Relaxed structures from a DFT study of the reaction SiHCl3(g) → SiHCl2* + Cl* (dissociative adsorption; SiHCl2 goes to the Ge atom and Cl to the Sn atom) at neighbouring atoms of two dimers in one row (bare Ge and bare Sn) on otherwise H-covered Ge(001)-2×1

They can include metastable forms and reference structures, such as a clean host or a free molecule. Learned potentials proposed many of the starting structures, and made any amorphous part.

A slab (Cl3Ge111H47SiSn), relaxed in r2SCAN+rVV10 with the first 64 atoms held:
163
Lattice="16.001 0 0 0 16.001 0 0 0 27.5" pbc="T T F"
H 2 0.829 6
H 6 0.829 6
H 10.001 0.829 6
H 14.001 0.829 6
H 2 3.171 6
H 6 3.171 6
H 10.001 3.171 6
H 14.001 3.171 6
H 2 4.829 6
H 6 4.829 6
H 10.001 4.829 6
H 14.001 4.829 6
H 2 7.171 6
H 6 7.171 6
H 10.001 7.171 6
H 14.001 7.171 6
H 2 8.83 6
H 6 8.83 6
H 10.001 8.83 6
H 14.001 8.83 6
H 2 11.172 6
H 6 11.172 6
H 10.001 11.172 6
H 14.001 11.172 6
H 2 12.83 6
H 6 12.83 6
H 10.001 12.83 6
H 14.001 12.83 6
H 2 15.172 6
H 6 15.172 6
H 10.001 15.172 6
H 14.001 15.172 6
Ge 2 2 7
Ge 6 2 7
Ge 10.001 2 7
Ge 14.001 2 7
Ge 2 6 7
Ge 6 6 7
Ge 10.001 6 7
Ge 14.001 6 7
Ge 2 10.001 7
Ge 6 10.001 7
Ge 10.001 10.001 7
Ge 14.001 10.001 7
Ge 2 14.001 7
Ge 6 14.001 7
Ge 10.001 14.001 7
Ge 14.001 14.001 7
Ge 0 2 8.414
Ge 4 2 8.414
Ge 8.001 2 8.414
Ge 12.001 2 8.414
Ge 0 6 8.414
Ge 4 6 8.414
Ge 8.001 6 8.414
Ge 12.001 6 8.414
Ge 0 10.001 8.414
Ge 4 10.001 8.414
Ge 8.001 10.001 8.414
Ge 12.001 10.001 8.414
Ge 0 14.001 8.414
Ge 4 14.001 8.414
Ge 8.001 14.001 8.414
Ge 12.001 14.001 8.414
Ge 4.037 0 9.824
Ge 7.974 -0.001 9.83
Ge 15.97 0 9.821
Ge 4.025 3.999 9.817
Ge 7.96 4.002 9.82
Ge 12.033 4.002 9.819
Ge 15.973 3.999 9.817
Ge 4.031 7.999 9.82
Ge 7.974 8.002 9.827
Ge 12.038 8.002 9.821
Ge 15.975 8 9.819
Ge 4.033 12.003 9.822
Ge 7.961 11.999 9.828
Ge 12.024 11.998 9.829
Ge 15.968 12.004 9.818
Ge 12.025 15.998 9.829
Ge 2 3.998 11.15
Ge 9.994 3.985 11.139
Ge 1.999 12.007 11.142
Ge 2.002 15.998 11.145
Ge 2.003 8.001 11.15
Ge 10.009 8.023 11.157
Ge 9.988 12.016 11.163
Ge 9.999 15.973 11.172
Ge 5.988 3.99 11.315
Ge 14.007 3.988 11.307
Ge 6 8.005 11.317
Ge 14.009 8.006 11.313
Ge 5.992 12.017 11.329
Ge 14.003 12.015 11.312
Ge 6.004 15.993 11.326
Ge 14.002 15.995 11.314
Ge 2.001 1.996 12.509
Ge 10.003 1.993 12.51
Ge 2.004 5.999 12.512
Ge 10.022 6.004 12.498
Ge 2 10.008 12.503
Ge 2.003 14.002 12.513
Ge 10.029 10.014 12.555
Ge 9.98 13.982 12.571
Ge 14.022 5.989 12.75
Ge 6.001 1.999 12.783
Ge 14.003 1.993 12.773
Ge 5.969 5.996 12.766
Ge 5.998 10 12.775
Ge 14.013 10.015 12.76
Ge 6.035 14.01 12.81
Ge 13.989 14.006 12.787
Ge 11.923 5.973 14.046
Ge 0.116 1.994 14.066
Ge 3.881 1.995 14.07
Ge 8.123 1.996 14.069
Ge 11.889 1.982 14.064
Ge 8.084 5.924 14.056
Ge 0.115 5.992 14.059
Ge 3.872 5.998 14.094
Ge 0.115 10.016 14.054
Ge 3.879 10.01 14.065
Ge 11.937 10.087 14.093
Ge 8.082 10.186 14.108
Ge 0.114 14.002 14.064
Ge 3.893 14.003 14.063
Ge 11.886 13.969 14.1
Ge 8.118 13.92 14.159
Ge 8.889 8.048 14.896
Ge 0.741 3.995 15.327
Ge 3.235 3.987 15.337
Ge 8.794 3.973 15.342
Ge 11.284 3.99 15.326
Ge 0.713 8.007 15.306
Ge 3.199 8.016 15.313
Ge 11.36 8.016 15.252
Ge 0.752 12.005 15.329
Ge 3.249 12.009 15.33
Ge 0.752 15.997 15.33
Ge 3.247 15.996 15.331
Ge 8.739 15.992 15.312
Ge 11.24 15.99 15.327
Ge 11.288 12.017 15.46
Sn 8.578 12.019 16.04
H 6.121 8.739 16.33
H 12.183 12.003 16.72
H 0.213 0.001 16.771
H 3.782 0.003 16.773
H 8.235 0.049 16.767
H 11.777 0.025 16.77
H 0.202 4.001 16.768
H 3.755 3.975 16.785
H 8.248 4.017 16.777
H 11.813 4.012 16.77
H 0.192 8.005 16.753
H 3.668 8.038 16.781
H 11.638 7.972 16.765
H 0.213 11.994 16.77
H 3.789 11.995 16.772
Cl 5.922 6.119 17.555
Si 6.435 8.079 17.602
Cl 8.479 8.169 17.844
Cl 5.557 9.022 19.157

A slab (Cl3Ge111H47SiSn), relaxed in r2SCAN+rVV10 with the first 64 atoms held:
163
Lattice="16.001 0 0 0 16.001 0 0 0 27.5" pbc="T T F"
H 2 0.829 6
H 6 0.829 6
H 10.001 0.829 6
H 14.001 0.829 6
H 2 3.171 6
H 6 3.171 6
H 10.001 3.171 6
H 14.001 3.171 6
H 2 4.829 6
H 6 4.829 6
H 10.001 4.829 6
H 14.001 4.829 6
H 2 7.171 6
H 6 7.171 6
H 10.001 7.171 6
H 14.001 7.171 6
H 2 8.83 6
H 6 8.83 6
H 10.001 8.83 6
H 14.001 8.83 6
H 2 11.172 6
H 6 11.172 6
H 10.001 11.172 6
H 14.001 11.172 6
H 2 12.83 6
H 6 12.83 6
H 10.001 12.83 6
H 14.001 12.83 6
H 2 15.172 6
H 6 15.172 6
H 10.001 15.172 6
H 14.001 15.172 6
Ge 2 2 7
Ge 6 2 7
Ge 10.001 2 7
Ge 14.001 2 7
Ge 2 6 7
Ge 6 6 7
Ge 10.001 6 7
Ge 14.001 6 7
Ge 2 10.001 7
Ge 6 10.001 7
Ge 10.001 10.001 7
Ge 14.001 10.001 7
Ge 2 14.001 7
Ge 6 14.001 7
Ge 10.001 14.001 7
Ge 14.001 14.001 7
Ge 0 2 8.414
Ge 4 2 8.414
Ge 8.001 2 8.414
Ge 12.001 2 8.414
Ge 0 6 8.414
Ge 4 6 8.414
Ge 8.001 6 8.414
Ge 12.001 6 8.414
Ge 0 10.001 8.414
Ge 4 10.001 8.414
Ge 8.001 10.001 8.414
Ge 12.001 10.001 8.414
Ge 0 14.001 8.414
Ge 4 14.001 8.414
Ge 8.001 14.001 8.414
Ge 12.001 14.001 8.414
Ge 4.035 0 9.822
Ge 7.975 -0.001 9.828
Ge 15.972 0 9.82
Ge 4.023 3.999 9.815
Ge 7.961 4.002 9.819
Ge 12.034 4.005 9.823
Ge 15.971 4 9.819
Ge 4.031 7.999 9.819
Ge 7.973 8.002 9.827
Ge 12.039 8.001 9.824
Ge 15.975 8 9.819
Ge 4.03 12.004 9.82
Ge 7.962 11.999 9.828
Ge 12.026 11.997 9.832
Ge 15.967 12.002 9.821
Ge 12.03 15.998 9.826
Ge 9.993 3.989 11.144
Ge 1.999 12.005 11.144
Ge 2.003 15.999 11.146
Ge 1.999 3.999 11.151
Ge 2.003 8.002 11.15
Ge 10.007 8.023 11.159
Ge 9.988 12.015 11.164
Ge 10.003 15.971 11.163
Ge 5.987 3.988 11.308
Ge 14.006 3.994 11.316
Ge 6 8.005 11.315
Ge 14.01 8.006 11.317
Ge 5.99 12.019 11.322
Ge 14.004 12.009 11.321
Ge 6.003 15.991 11.32
Ge 14.005 15.995 11.313
Ge 2.002 1.997 12.51
Ge 10.01 1.988 12.5
Ge 2.003 6.001 12.512
Ge 10.017 6.01 12.51
Ge 2.004 10.006 12.507
Ge 2.004 14.002 12.512
Ge 10.034 10.012 12.557
Ge 9.983 13.984 12.565
Ge 5.998 1.997 12.775
Ge 14.007 1.993 12.774
Ge 5.966 5.991 12.76
Ge 14.022 5.998 12.766
Ge 5.992 10.006 12.764
Ge 14.017 10.007 12.775
Ge 6.034 14.011 12.806
Ge 13.993 14.007 12.787
Ge 8.124 1.984 14.046
Ge 0.12 1.995 14.067
Ge 3.883 1.995 14.07
Ge 11.892 1.979 14.06
Ge 8.067 5.924 14.066
Ge 0.123 6.002 14.071
Ge 3.874 5.999 14.086
Ge 11.915 5.984 14.062
Ge 0.126 10.009 14.066
Ge 3.884 10.009 14.065
Ge 11.935 10.083 14.106
Ge 8.07 10.192 14.097
Ge 8.119 13.924 14.149
Ge 0.117 14.002 14.065
Ge 3.894 14.003 14.061
Ge 11.89 13.972 14.094
Ge 8.845 8.06 14.892
Ge 0.745 3.996 15.328
Ge 3.239 3.99 15.333
Ge 8.795 3.952 15.319
Ge 11.282 3.986 15.321
Ge 0.753 8.008 15.325
Ge 3.247 8.013 15.329
Ge 11.323 8.021 15.276
Ge 0.758 12.006 15.331
Ge 3.255 12.009 15.329
Ge 0.755 15.997 15.33
Ge 3.25 15.995 15.33
Ge 8.74 15.992 15.307
Ge 11.239 15.99 15.326
Ge 11.293 12.024 15.457
Sn 8.586 12.026 16.026
H 12.183 12.015 16.72
H 0.217 0.001 16.772
H 3.786 0.001 16.772
H 11.775 0.024 16.768
H 8.23 0.054 16.759
H 8.249 3.944 16.756
H 0.21 3.998 16.77
H 3.761 3.983 16.78
H 11.792 4.004 16.773
H 0.221 8.005 16.768
H 3.767 8.024 16.776
H 11.602 7.975 16.79
H 0.22 11.999 16.772
H 3.794 12 16.77
Cl 6.046 5.934 17.59
H 8.922 6.153 17.739
Cl 7.741 8.76 17.871
Si 7.734 6.77 18.342
Cl 7.781 6.553 20.353

A slab (Cl3Ge111H47SiSn), relaxed in r2SCAN+rVV10 with the first 64 atoms held:
163
Lattice="16.001 0 0 0 16.001 0 0 0 27.5" pbc="T T F"
H 2 0.829 6
H 6 0.829 6
H 10.001 0.829 6
H 14.001 0.829 6
H 2 3.171 6
H 6 3.171 6
H 10.001 3.171 6
H 14.001 3.171 6
H 2 4.829 6
H 6 4.829 6
H 10.001 4.829 6
H 14.001 4.829 6
H 2 7.171 6
H 6 7.171 6
H 10.001 7.171 6
H 14.001 7.171 6
H 2 8.83 6
H 6 8.83 6
H 10.001 8.83 6
H 14.001 8.83 6
H 2 11.172 6
H 6 11.172 6
H 10.001 11.172 6
H 14.001 11.172 6
H 2 12.83 6
H 6 12.83 6
H 10.001 12.83 6
H 14.001 12.83 6
H 2 15.172 6
H 6 15.172 6
H 10.001 15.172 6
H 14.001 15.172 6
Ge 2 2 7
Ge 6 2 7
Ge 10.001 2 7
Ge 14.001 2 7
Ge 2 6 7
Ge 6 6 7
Ge 10.001 6 7
Ge 14.001 6 7
Ge 2 10.001 7
Ge 6 10.001 7
Ge 10.001 10.001 7
Ge 14.001 10.001 7
Ge 2 14.001 7
Ge 6 14.001 7
Ge 10.001 14.001 7
Ge 14.001 14.001 7
Ge 0 2 8.414
Ge 4 2 8.414
Ge 8.001 2 8.414
Ge 12.001 2 8.414
Ge 0 6 8.414
Ge 4 6 8.414
Ge 8.001 6 8.414
Ge 12.001 6 8.414
Ge 0 10.001 8.414
Ge 4 10.001 8.414
Ge 8.001 10.001 8.414
Ge 12.001 10.001 8.414
Ge 0 14.001 8.414
Ge 4 14.001 8.414
Ge 8.001 14.001 8.414
Ge 12.001 14.001 8.414
Ge 4.037 0 9.824
Ge 7.974 -0.001 9.83
Ge 15.97 0 9.821
Ge 4.025 3.999 9.817
Ge 7.96 4.002 9.82
Ge 12.033 4.002 9.819
Ge 15.973 3.999 9.817
Ge 4.031 7.999 9.82
Ge 7.974 8.002 9.827
Ge 12.037 8.002 9.821
Ge 15.975 8 9.819
Ge 4.034 12.003 9.822
Ge 7.961 11.999 9.828
Ge 12.024 11.999 9.828
Ge 15.968 12.004 9.818
Ge 12.025 15.998 9.829
Ge 2 3.998 11.15
Ge 9.994 3.986 11.14
Ge 2 12.007 11.142
Ge 2.002 15.998 11.145
Ge 2.003 8.001 11.15
Ge 10.009 8.023 11.158
Ge 9.988 12.017 11.162
Ge 9.999 15.973 11.172
Ge 5.988 3.99 11.315
Ge 14.006 3.987 11.306
Ge 6 8.006 11.317
Ge 14.008 8.005 11.312
Ge 5.992 12.016 11.33
Ge 14.003 12.015 11.312
Ge 6.004 15.993 11.326
Ge 14.001 15.995 11.314
Ge 2 1.996 12.509
Ge 10.002 1.993 12.51
Ge 2.004 5.999 12.512
Ge 10.021 6.005 12.499
Ge 2.001 10.008 12.503
Ge 2.003 14.001 12.513
Ge 10.029 10.016 12.553
Ge 9.979 13.982 12.571
Ge 14.022 5.989 12.749
Ge 6.001 1.999 12.783
Ge 14.003 1.993 12.773
Ge 5.969 5.996 12.767
Ge 5.999 10 12.776
Ge 14.013 10.015 12.759
Ge 6.036 14.01 12.811
Ge 13.988 14.006 12.787
Ge 11.923 5.972 14.046
Ge 0.116 1.994 14.065
Ge 3.881 1.995 14.07
Ge 8.123 1.995 14.069
Ge 11.889 1.982 14.064
Ge 8.084 5.923 14.057
Ge 0.114 5.992 14.059
Ge 3.872 5.997 14.095
Ge 0.114 10.016 14.053
Ge 3.879 10.01 14.065
Ge 11.936 10.088 14.091
Ge 8.085 10.185 14.108
Ge 0.114 14.002 14.064
Ge 3.893 14.003 14.063
Ge 11.886 13.968 14.1
Ge 8.118 13.918 14.16
Ge 8.891 8.046 14.899
Ge 0.74 3.995 15.327
Ge 3.234 3.987 15.337
Ge 8.794 3.972 15.343
Ge 11.284 3.989 15.326
Ge 0.712 8.007 15.305
Ge 3.197 8.015 15.313
Ge 11.362 8.015 15.251
Ge 0.752 12.005 15.329
Ge 3.249 12.008 15.33
Ge 0.751 15.997 15.33
Ge 3.246 15.995 15.33
Ge 8.739 15.99 15.312
Ge 11.24 15.99 15.327
Ge 11.287 12.017 15.46
Sn 8.577 12.018 16.042
H 6.119 8.686 16.285
H 12.184 12.003 16.719
H 0.213 0.001 16.771
H 3.781 0.003 16.773
H 8.235 0.048 16.767
H 11.777 0.025 16.769
H 0.201 4.001 16.767
H 3.754 3.974 16.785
H 8.247 4.018 16.778
H 11.813 4.012 16.77
H 0.191 8.004 16.753
H 3.666 8.037 16.781
H 11.64 7.974 16.764
H 0.213 11.994 16.77
H 3.788 11.995 16.772
Cl 5.899 6.111 17.599
Si 6.426 8.067 17.58
Cl 8.472 8.149 17.82
Cl 5.559 9.073 19.102
